When a (100)-oriented surface of Ga2Te5 (digallium pentatelluride) in I4/m, no. 87 is calculated with r²SCAN+rVV10, the γ_surf is 0.33 J/m².

We ran r²SCAN on a (10-10)-oriented ordered Ta0.5Nb0.5C surface in P6_3/mmc, no. 194 and found that its γ_surf is 2.33 J/m².

When a (201)-oriented surface of SO3 (sulfur(VI) oxide) in P2_12_12_1, no. 19 is calculated with r²SCAN, the γ_surf is 0.03 J/m².

We ran r²SCAN on a (113)-oriented MnCoB2 surface in Amm2, no. 38 and found that its γ_surf is 2.35 J/m².